Computed values

Within HSE06-D3(BJ)//r2SCAN+rVV10, the etch step (*O)3SiF + HF(g) + HF(g) → (*O)2SiF2 + *OH + HF(g) (HF breaking the Si-O back bond, with a second HF as the proton's relay) on amorphous SiO2 with a free OH density of 1.4 nm⁻² (fourfold-coordinated Si, initially 1.58 Å from F and 1.63/1.63/1.65 Å from its O neighbors, 1.65 Å bond dissociates, 1.45 nm² simulation cell) (remark: not checked against measurements; a lower adsorbed state, with the proton already passed, may exist; one patch of a glass that a learned potential made; one site of one small amorphous model; the surface is metastable, as it has a lower form) is found to have a co-adsorption energy of the two reactant molecules (negative if bound) of -0.70 eV.
Within one-shot HSE06 on r2SCAN+rVV10 orbitals and geometries, a free-standing (001) slab of polar orthorhombic (Pca21) ZrO2 with 6 cation layers (polar axis along c, 1×2 supercell (53 Å²) with 2 OH⁻ adsorbed on the positive surface and 2 H⁺ on the negative surface, 1 Sr substituting for Zr and 1 oxygen vacancy, dopants in the outermost cation layer of the positive polar surface) (remark: not checked against measurements) is found to have a solution energy relative to rock-salt SrO and monoclinic ZrO2 of -1.286 eV per Sr.
Within HSE06-D3(BJ)//r2SCAN+rVV10 with a CCSD(T) cluster correction, the etch step H2O2(g) → H2O (near the surface, with no covalent bond to it) + O (on its neighbour Si and the site's own Si), with the surface's Si-Si (the named bond) parted (the first reaction of H2O2 near the Si-Si back bond of (*Si)2Si(OH)2; once the site has reacted with 1 H2O) on Si(111) with one H on each top Si atom (1.15 nm² surface cell) (remark: not checked against measurements) is found to have an adsorption energy of the unreacted molecule (negative = exothermic) of -0.49 eV and a reaction energy with the separated reactants as the zero of energy of -5.67 eV.
perovskite NaNbO3 (stress-free, space group R3c, pseudocubic axes a ≤ b ≤ c) was studied in GGA-PBEsol (remark: not checked against measurements; functionals give different space groups), where its average polar displacement of Nb along a equals 0.115 angstrom, its mean Nb polar displacement ⟨ub⟩ equals 0.115 angstrom and its mean Nb polar displacement along the c axis equals 0.115 angstrom.
Within r²SCAN, an additional N atom in a-Ta2N (in one cell, at the highest saddle of the easiest endless path, with nearby atoms Ta 2.00, Ta 2.03, Ta 2.18, Ta 2.22, Ta 2.54 Å away) (remark: a learned potential made the glass; no mode is imaginary here, as the unstable one also moves the host) is found to have a vibrational frequency ν_min of N (lowest of 3 modes, fixed host) of 93 cm⁻¹, a median of the three nitrogen vibration frequencies in the frozen-host approximation of 504 cm⁻¹ and a N vibrational frequency (frozen host, highest of three modes) of 753 cm⁻¹.
gaseous WCl5(OH2)⁻ (triplet, anion of: aquapentachlorotungsten) was studied in PBE0-D3(BJ)//ωB97X-D3(BJ) (remark: the singlet is spin-contaminated, so the true gap is probably about twice this), where its Eel(S = 0) − Eel(S = 1) equals 0.33 eV.
a suspended 5-cation-layer-thick membrane cut parallel to the (110) plane of polar orthorhombic HfO2 (Pmn2_1) (both surfaces with 2 × (2 F in place of one O) per 47 Å² cell each, indexed to a 3.4 Å × 5.1 Å × 3.8 Å cell) was studied in one-shot HSE06 on r2SCAN+rVV10 orbitals and geometries (remark: not checked against measurements; the k-mesh can miss a band edge), where its ionisation energy I (mean of top and bottom faces) equals 9.49 eV, its χ (mean of both faces) equals 3.76 eV and its computed band gap Eg (counting any surface states) equals 5.73 eV.
Within rev-vdW-DF2, the band of the symmetric C-H stretch of CH3 bonded to O (3 modes per cell) at the reacting site after the step N-H* + Hf(OMe)4 → N-Hf(OMe)3* + MeOH on β-Si3N4(0001) with surface densities of 6.0 nm⁻² for NH2 and 6.0 nm⁻² for NH (cell area 1.5 nm²) (remark: not checked against measurements; the product may have lower forms) is found to have an IIR per cell (E ⊥ surface) of 97 km/mol.